Simulation summary

## InGaZnO4 (amorphous), Zn atom (neighbours O at 1.93, 1.98, 2.07 and 2.14 Å; nearest metal Ga at 3.06 Å; 2.06 Å from the defect) at an O vacancy (charge +2; the missing O was bonded to 1 Ga and 3 Zn; nearest metals Zn at 2.1 Å, Zn at 2.1 Å, Ga at 2.1 Å, Zn at 2.3 Å and Ga at 3.1 Å)
DFT (r2SCAN) results
remark: such values missed their lab check; a learned potential made the glass
C_Q(⁶⁷Zn): -14.6 MHz
quadrupolar asymmetry parameter ηQ: 0.85